Computed values

crystal & space group & theory & remark & a-axis phonon-limited resistivity at 673 K [μΩ-cm] & ρph along the c axis at 673 K [μΩ-cm] & directionally averaged electron-phonon resistivity at 673 K [μΩ-cm] \\
\hline
WNi4 & I4/m & RPBE + Boltzmann transport & the same calculation in r2SCAN missed its lab check & 80.7 & 51.5 & 67.9 \\